formula  case  method  remark  ¹⁷O C_Q [MHz]  ηQ
InGaZnO4 quenched into the amorphous state at 270 K ps⁻¹  O atom (bonded to 2 In, 1 Ga and 1 Zn; to 2 In and 1 Ga without the defect; 3.86 Å from the defect) at an O vacancy holding two H (charge +2; as one H on metal and a hydroxyl; the missing O was bonded to 3 Zn; nearest metals Zn at 1.8 Å, Zn at 2.2 Å, Zn at 2.5 Å, Zn at 3.2 Å and In at 3.7 Å)  r2SCAN  such values missed their lab check; a learned potential made the glass  -1.90  0.26